DFT results

CH2C(CH2)C(CH2)CH2 on the Al-terminated (100) surface of RuAl by rev-vdW-DF2 (remark: this method missed its lab check) → formation energy (against CH4(g) and H2(g)) 4.34 eV
bare α-Al2O3(0001), C atom (bonded to H and 2 C, and to Al of the surface) of intact adsorbed pyrrole, coverage 0.73 per nm² by r²SCAN+rVV10 → bond length C-H 1.08 Å, shortest bond length C-C 1.40 Å, longest bond length C-C 1.44 Å, bond length C-Al (to the surface) 2.23 Å, height above the adsorbate-free surface's top heavy atom 2.6 Å
antiparallel bilayer SnS2 halfway between the AbC AcB and AbC BaC stackings, under -4% biaxial strain, stacking listed bottom to top, anions in uppercase by DFT (LDA) (remark: not checked against measurements) → energy relative to AbC AcB stacking 16.04 meV per unit cell, interlayer spacing between the facing atomic planes 3.020 Å
reaction Ru(PhEt)(chd)(g) + 1/9 (CH3)3CNH2(g) → Ru(s) + 43/9 CH3CCH(g) + 1/9 HCN(g), PhEt: ethylbenzene, chd: 1,3-cyclohexadiene by RPBE//rev-vdW-DF2 (remark: this method missed its lab check, putting depositions too far uphill) → electronic reaction energy 6.85 eV, reaction free energy with each gas at 1 bar (200 °C) 2.83 eV, reaction free energy with each gas at 1 bar (300 °C) 2.08 eV, reaction free energy with each gas at 1 bar (400 °C) 1.34 eV
AuAl (space group P2_1/m, no. 11), Au on the Al site, 2e Al site with nearest neighbour Au at 2.61 Å (β = 92°) by DFT (r2SCAN) → relaxation volume (240-site supercell) 3.2 Å³, distance from the defect atom to the nearest Al atom 2.77 Å, displacement of the Au defect atom from the center of its site 0.07 Å, Bader charge of the Au defect atom -0.49 e
a-InGaZnO (In:Ga:Zn = 10:1:1), O atom (bonded to 3 In and 1 Zn; 3.17 Å from the defect) at an O vacancy holding two H (charge +2; as one H on metal and a hydroxyl; the missing O was bonded to 2 In, 1 Ga and 1 Zn; nearest metals In at 2.1 Å, Zn at 2.2 Å, In at 2.2 Å, Ga at 2.4 Å and Ga at 3.7 Å) by LAK on r²SCAN geometries (remark: such values missed their lab check; a learned potential made the glass; the sign means little, as η is near 1) → quadrupole coupling C_Q of ¹⁷O -1.63 MHz
SiMe3F adsorbed on amorphous HfO2 with 6.7 OH per nm², coverage 0.84 × 10¹⁴ cm⁻², molecular state by HSE06-D3//r²SCAN+rVV10 (remark: not checked against measurements; one small patch, and a learned potential made the glass) → adsorption energy (negative if bound) -0.98 eV
a-MoO3 with 4.1 OH/nm² (Mo native oxide model), reaction O-H* + MoO2Cl2 → O-MoO2Cl* + HCl at a full inhibitor layer of butylphosphonic acid (bound by BuPO3H2 + OH* → PC4H10O3* + H2O; 3.4 per nm²), less one molecule per cell,, 1.46 nm² surface unit cell, gas-phase pressure of 10 Pa by transition-state theory on rev-vdW-DF2//r²SCAN+rVV10 (remark: not checked against measurements; from a constrained structure, not a true saddle; one patch of a glass that a learned potential made; the products lie above the transition state; the reference layer relaxed to a lower form; with estimated vibrations) → log10 of the net rate per site in s⁻¹, ignoring competing reactions (250 °C) -1.9, log10 of the net rate per site in s⁻¹, ignoring competing reactions (400 °C) -1.7, log10 of the net rate per site in s⁻¹, ignoring competing reactions (550 °C) -1.5
SiH3N(C(CH3)(NCH3))(CH3)* → Me-amd* + SiH3* on the Si-terminated CoSi2(111) surface, Me-amd: N,N'-dimethylacetamidinate by RPBE//rev-vdW-DF2 (remark: the reactant is unbound in this method, so this means little) → activation barrier from the adsorbed reactant 0.99 eV
C2H6* → C2H5* + H* on the N-terminated ε-TaN(10-11) surface by RPBE//rev-vdW-DF2 (remark: not checked against measurements) → reaction energy (each species adsorbed separately) -0.57 eV
ZnO, N in an interstitial position, ground-state structure at each charge state q by DFT (r2SCAN) (remark: not checked against measurements) → lowest principal value of the elastic dipole (positive if it expands the crystal) (charge 0) 9.6 eV, middle principal value of the elastic dipole (positive if it expands the crystal) (charge 0) 9.9 eV, highest principal value of the elastic dipole (positive if it expands the crystal) (charge 0) 12.7 eV
gas-phase reaction [AlH2(OtBu)]2 → 2 AlH2(OtBu) by CCSD(T)//PBE0-D3(BJ) (remark: not checked against measurements) → dissociation enthalpy at 298 K 261.6 kJ/mol